## Ru(tmm)(CO)3 adsorbed on Ru(10-15) precovered with 11.8 H per nm², 1.69 nm² cell, tmm: trimethylenemethane
RPBE//rev-vdW-DF2 results
remark: the same calculation in rev-vdW-DF2 missed its lab check on clean surfaces; a ligand is bound by another atom than usual; it may split as it lands
change in E_ads with respect to the pristine surface (positive = less strongly bound): 1.87 eV